First-principles data

O3-NaScO$_2$ was studied in NEVPT2, where its vertical excitation energy to the ⁴T2 state of Cr(III) equals 2.01 eV and its energy of the ⁴T1(F) ligand-field band of trivalent chromium equals 3.02 eV.
Within r2SCAN, RbInW$_2$O$_8$ [P$\bar{3}$m1] is found to have an effective static dielectric constant seen by a point charge of 5.6.